{"formula": "NbV2Pd8", "sg": "C2/m", "xc": "DFT-r2SCAN", "mean Bader charge on niobium atoms [e]": 1.52, "mean Bader charge on vanadium atoms [e]": 1.18, "mean Bader charge on palladium atoms [e]": -0.48}